DFT results

[rev-vdW-DF2] (110) face of bare molybdenum, ordered monolayer of the carboxylic acid C9H18O2 (R-COOH → RCOO* + ½ H2, R = octyl) (remark: this kind of calculation missed its lab check; at one density or more, a carboxylate has bent over, and binds through its carbon too): packing density with the lowest energy per molecule (out of 3.58, 4.09 and 4.77) = 3.58 molecules/nm²